Simulation summary

NiCo3Si4 (space group R3) by PET-OMAD-S (machine-learned potential) → volume 10.6 Å³/atom
TaAlSr2O6 (space group P4/mmm), -0.75% (110) biaxial strain by GGA-PBEsol → energy relative to the unstrained cell 1.682 meV/atom, mean in-plane stress, positive in tension -2.748 GPa
Ga2Al3YN6 (space group P3m1) by GGA-PBEsol → volume 9.6 Å³/atom
TiTaC2 (space group P4/mmm) by r²SCAN → elastic Debye temperature 721.1 K
ScTaBO (space group P-6m2) by MACE-MPA-0 (machine-learned potential) → lowest optical phonon at the zone centre (negative if imaginary) 81.87 cm⁻¹
Ga3P2As (space group P3m1), -1.6% (0001) biaxial strain by GGA-PBEsol → lattice constant a 3.834 Å, lattice constant c 9.614 Å, density 4.694 g/cm³, mean distance to the nearest neighbour 2.355 Å, shortest distance from P to its first shell of neighbours 2.346 Å, longest distance from P to its first shell of neighbours 2.355 Å
Ga4InAsSb4 (space group R3m), -0.5% (11-20) biaxial strain by GGA-PBE → lattice constant a 4.379 Å, lattice constant c 53.64 Å, density 5.324 g/cm³, mean distance to the nearest neighbour 2.645 Å, shortest distance from Ga to its first shell of neighbours 2.491 Å, longest distance from Ga to its first shell of neighbours 2.688 Å
Zr2HfCN2 (space group I4/mmm) by AM05 (remark: doubtful: it includes the strain energy of another functional's geometry) → energy of formation -1.76 eV/atom